## gaseous ZrCl4(OMe2)⁺, doublet, cation of: tetrachloro(dimethyl ether)zirconium
ωB97X-D3(BJ) results
largest Cl–Zr–O bond angle: 147 °

## aqueous-phase scission of the silicon–oxygen bond in Si(OH)F2-OSi(OH)3 (a molecular model for SiO2) by the HF2⁻ ion, plus 3 explicit H2O, etchant conc. 1 M, proceeding associatively
ωB97M-V/C-PCM//B3LYP-D4 results
remark: this method missed its lab check
ΔG‡(25 °C, largest rise from reactants or any earlier minimum): 44.9 kJ mol⁻¹
base-10 logarithm of the per-bond Eyring rate in s⁻¹ at 25 °C and an etchant concentration of 1 mol L⁻¹: 4.9

## amorphous In-Ga oxide (In:Ga = 1:5), O atom (bonded to 3 Ga; 3.49 Å from the defect) at an O vacancy holding two H (charge +2; as one H on metal and a hydroxyl; the missing O was bonded to 3 Ga; nearest metals Ga at 2.0 Å, Ga at 2.2 Å, Ga at 2.6 Å, Ga at 3.2 Å and Ga at 3.4 Å)
DFT (r2SCAN) results
remark: such values missed their lab check; a learned potential made the glass
electric quadrupole coupling constant C_Q of the O-17 nucleus: 6.78 MHz
electric field gradient asymmetry parameter: 0.19

## NO* → N* + O* on Al/Co-terminated CoAl(110)
harmonic transition-state theory on r2SCAN+rVV10//rev-vdW-DF2 results
remark: the same calculation in rev-vdW-DF2 missed its lab check on barriers; the slab's lower magnetic state isn't used
log10 of the forward rate coefficient in s⁻¹ at 200 °C: 10.0
log10 of the forward rate coefficient in s⁻¹ at 300 °C: 10.4
log10 of the forward rate coefficient in s⁻¹ at 400 °C: 10.7
log10 of the site-normalized backward rate constant in s⁻¹ at unit coverages, 300 °C: -11.3